ordered Sr0.25Ca0.75O (#12) | MACE-MPA-0 (machine-learned potential) | E_f -3.0 eV/atom
RuIrNiSi6 (#107) | DFT (PBE) | E_f -0.4 eV/atom
TiMo3Ru4 (#65) | BLYP (remark: doubtful: it includes the strain energy of another functional's geometry) | E_f -0.2 eV/atom
In3B4As3Sb4 (#160) | DFT (PBEsol) (remark: doubtful: it includes the strain energy of another functional's geometry) | E_f 0.3 eV/atom
BaSrRuPbO6 (#82) | DFT (PBEsol) (remark: doubtful: it includes the strain energy of another functional's geometry) | E_f -1.8 eV/atom
B4N3P (#187) | PBEsol+D3(BJ) | E_f -0.3 eV/atom
Sr2TiOsS6 (#87) | PW91 | E_f -1.3 eV/atom
GeBi2P2I2 (R-3m) | rev-vdW-DF2 | E_f -0.2 eV/atom
HgO (P3221) | PBE+D3(BJ) | E_f -0.3 eV/atom [observed: formation enthalpy -90.18 kJ/mol (trigonal, 298.15 K)]
CdBr2, 2D slab | PBEsol+D3(BJ) | E_f -1.0 eV/atom
ordered Na0.5Li0.5NbS3 (#155) | vdW-DF-C09 (remark: doubtful: it includes the strain energy of another functional's geometry) | E_f -1.1 eV/atom
TaCrC2 (#123) | PET-OMat-S (machine-learned potential) | E_f -0.2 eV/atom
Ge2Al2O5 (#164) | DFT-LDA | E_f -2.1 eV/atom
Hf3NbN4 (#221) | LAK (remark: doubtful: it includes the strain energy of another functional's geometry) | E_f -1.6 eV/atom
ScLuAl2O6 (#51) | DFT (PBE) | E_f -3.2 eV/atom
ordered In0.5Al0.5P0.75As0.25 (#38) | DFT (PBE) | E_f -0.4 eV/atom
InSbSeTe2 (#8) | PET-MAD-S 1.6+D3(BJ) (machine-learned potential) | E_f -0.3 eV/atom
RbVAs2O8 (#148) | PBE+U | E_f -1.9 eV/atom
ordered HfGe0.5Sn0.5 (#156) | DFT-LDA (remark: doubtful: it includes the strain energy of another functional's geometry) | E_f 0.4 eV/atom
ordered Ta0.5Nb0.5N (#156) | DFT (PBEsol) (remark: doubtful: it includes the strain energy of another functional's geometry) | E_f -0.9 eV/atom
Mn3Rh2Al3 (#187) | DFT (PBE) | E_f -0.3 eV/atom
BaZnC2O6 (#166) | WC (remark: doubtful: it includes the strain energy of another functional's geometry) | E_f -1.9 eV/atom
TiNb2TaO8 (#6) | SevenNet-l3i5 (machine-learned potential) | E_f -2.6 eV/atom
ordered Sb0.5P1.5Ga0.5Al0.5 (#44) | MACE-MPA-0 (machine-learned potential) | E_f -0.2 eV/atom